Simulation summary

cesium copper magnesium telluride (CsCuMgTe2) (space group I-4m2) by HSE06 => computed minimum direct energy gap 2.76 eV, computed band gap with SOC 2.54 eV
RbAgCuVTe4 (space group Ama2) by HSE06 => computed minimum direct energy gap 1.27 eV, computed band gap with SOC 1.11 eV
lonsdaleite silicon by HSE06 => computed minimum direct energy gap 1.69 eV [measured: Si (phase not stated): smallest direct gap = 3.4 eV (4.2 K, at Γ point)]
ZnI2 (zinc iodide) (space group P1) by HSE06 => computed minimum direct energy gap 3.21 eV, computed band gap with SOC 2.91 eV [measured: ZnI2 (I41/acd): band gap = 4.75 eV]
Be2GaPN4 (space group Pc) by HSE06 => computed minimum direct energy gap 6.59 eV, computed band gap with SOC 6.52 eV
K2TiO2(O2) (space group Cc) by HSE06 => computed minimum direct energy gap 4.93 eV, ρ_calc 2.50 g/cm³, signed distance to the hull of all other phases (positive above) 52 meV per atom
Zn2TiO4 (zinc orthotitanate) (space group R-3) by HSEsol => computed minimum direct energy gap 5.07 eV, ρ_calc 4.26 g/cm³, signed distance to the hull of all other phases (positive above) 43 meV per atom [measured: Zn2TiO4 (cubic inverse spinel, Fd-3m): optical gap = 3.56 eV (direct Tauc plot, phase assigned within multiphase powder, diffuse reflectance Tauc plot); Zn2TiO4 (spinel, Fd-3m): density = 5.12 g/cm³]
OsIrSiP7 (space group P21) by r²SCAN => computed minimum direct energy gap 1.49 eV